Simulation summary

Within HSE06, Ba replacing Mg (Ba$_{\mathrm{Mg}}$) in cubic MgZn$_{7}$Se$_{8}$ [F$\bar{4}$3m] (ordered phase of the alloy) (remark: this charge state isn't settled) is found to have a minimum Ba–Se interatomic distance in charge state +2 of 2.98 Å, a magnitude of the Ba displacement from its lattice site for defect charge +2 of 1.65 Å, a minimum Ba–Se interatomic distance in charge state 0 of 2.92 Å and a magnitude of the Ba displacement from its lattice site for defect charge 0 of 0.82 Å.